Computed values

N1 Ti1 (#225), (9 1̄ 1) surface plane, miscut from (100), not reconstructed, second most favorable edge in PBEsol at the middle of the chemical potential range, most undercoordinated atom Ti with 3 neighbors, 0.5 N atoms per period short of the bulk-plus-terrace count
functional: RPBE on rescaled PBEsol geometries
remark: not checked against measurements
surface energy σ (chemical potentials midway between the pure elements' limits): 1.5 J m⁻²

amorphous Ga-Zn mixed oxide with a molar Ga-to-Zn ratio of 1:1, O atom (bonded to 3 Ga; 2.42 Å from the defect) at an O vacancy holding two H (charge +2; as one H on metal and a hydroxyl; the missing O was bonded to 2 Ga and 2 Zn; nearest metals Ga at 1.8 Å, Zn at 2.6 Å, Zn at 2.9 Å, Ga at 3.0 Å and Zn at 3.1 Å)
functional: r²SCAN
remark: such values missed their lab check; a learned potential made the glass
NQCC C_Q for ¹⁷O: 5.09 MHz
quadrupolar asymmetry parameter ηQ: 0.45

reaction AlCpI2* → AlCpI* + I* on Al/Co-terminated CoAl(110)
functional: RPBE//rev-vdW-DF2
remark: this method puts whole depositions too far uphill; a bond is so stretched that an adsorbate may be little more than its pieces; close to its periodic image, so may depend on the cell's size
reaction energy with each species adsorbed separately: -0.16 eV

baddeleyite-type HfO₂, iridium incorporated on the hafnium sublattice (Ir_Hf), net spin moment: 1 μB for charge -4, 0 μB for charge -5, metastable defect configuration for charge -5
functional: HISS + one-dimensional multiphonon theory with HSE06 coupling
remark: one charge is never the lowest (negative U); an unsure charge correction; the repulsion is overstated; depends on where the coupling is taken; such values missed their lab check badly, and real capture can be far faster
direct MPE electron capture cross section at 300 K (initial charge -4): 1.1e-24 cm²

gas-phase reaction GeH3(iPr) → GeH2 + C3H8
functional: PBE0-D3(BJ)
magnitude of the imaginary vibrational frequency at the first-order saddle point: 1092 cm⁻¹
transition-state Ge-H bond length (bond being broken): 1.530 Å
transition-state Ge-C bond length (bond being broken): 2.373 Å
interatomic distance between carbon and hydrogen in the transition state, for the bond that forms: 1.677 Å

the reaction AlH2Cl* → AlH2* + Cl* on Al-terminated γ-TiAl(110)
functional: optB88-vdW//rev-vdW-DF2
remark: the same calculation in rev-vdW-DF2 missed its lab check
transition-state energy referenced to the vapour-phase reactant: -1.52 eV

Al(N(CH3)2)Cl2 adsorbed on Al/Rh-terminated RhAl(110)
functional: detailed balance with unit sticking on r2SCAN+rVV10//rev-vdW-DF2
remark: the same calculation in rev-vdW-DF2 missed its lab check on binding energies
desorption rate constant at 200 °C, log10(k/s⁻¹): -8.7
desorption rate constant at 300 °C, log10(k/s⁻¹): -4.0
desorption rate constant at 400 °C, log10(k/s⁻¹): -0.8

amorphous In-Ga mixed oxide with a molar In-to-Ga ratio of 1:2, O atom (bonded to 3 Ga; 2.78 Å from the defect) at interstitial H (charge +1; as a hydroxyl; nearest metals Ga at 2.3 Å, In at 2.5 Å, Ga at 2.7 Å, Ga at 2.8 Å and In at 3.1 Å)
functional: HSE06 on r2SCAN geometries
remark: such values missed their lab check; a learned potential made the glass
NQCC C_Q for ¹⁷O: 6.62 MHz

reaction dmpd* + O* → CH3C(CH)CHC(CH2)CH3* + OH* on Ru(10-15), dmpd: 2,4-dimethylpentadienyl
functional: harmonic transition-state theory on optB88-vdW//rev-vdW-DF2
remark: the same calculation in rev-vdW-DF2 missed its lab check on barriers
base-10 logarithm of the per-site forward rate constant in s⁻¹ at 200 °C and unit coverages: -5.9
base-10 logarithm of the per-site forward rate constant in s⁻¹ at 300 °C and unit coverages: -2.5
base-10 logarithm of the per-site forward rate constant in s⁻¹ at 400 °C and unit coverages: -0.1
log10 of the reverse rate constant in s⁻¹ at 300 °C, per site at unit coverages: 4.0

gas-phase reaction Mg(OMe)2 + H2O → Mg(OH)(OMe) + MeOH
functional: ωB97M-V//PBE0-D3(BJ)
remark: not checked against measurements; the saddle lies below the separated products; the reactants first form a complex; the barrier from the reactants' complex may be much higher
ΔH^‡ at 298 K for one step, referenced to isolated reactants: -79.5 kJ mol⁻¹
one-step Gibbs activation energy at 298 K and 1 bar with respect to the free reactants: -40 kJ mol⁻¹
one-step Gibbs activation energy at 500 K and 1 bar with respect to the free reactants: -13 kJ mol⁻¹
one-step Gibbs activation energy at 700 K and 1 bar with respect to the free reactants: 13 kJ mol⁻¹

originally unterminated anatase TiO₂(101) in which 5.2 oxygen atoms per nm² have each been exchanged for 2 bromine, 1.16 nm² surface cell
functional: r2SCAN+rVV10
remark: a rebuilt layer, which a real surface needn't reach; from a provisional projection
initial mean ICOHP of the Ti–O back bonds that survive modification, for surface Ti that ends up lifted and bonded to 1 added Br: -5.04 eV
mean ICOHP per surviving Ti–O back bond on the modified surface (lifted surface Ti bonded to 1 of the added Br atoms): -5.12 eV

the reaction NiCp(NO)* → Ni(cyclo[CCHCHCHCH])(NO)* + H* on Ni/Si-terminated NiSi(111)
functional: RPBE//rev-vdW-DF2
activation energy from the adsorbed reactant: 1.93 eV
transition-state energy referenced to the vapour-phase reactant: 0.60 eV